{"compound": "tau-Co₂₃B₆", "system": "(1 1 1) facet", "method": "PET-MAD, on structures that it relaxed and DFT didn't", "remark": "on (111), nearest to Co", "dissociation barrier of adsorbed N₂ (MLIP, on MLIP-relaxed structures) [eV]": 0.29, "machine-learned force field (MLFF) energy of side-by-side N₂ dissociation products at MLFF-optimized geometries [eV]": -2.34}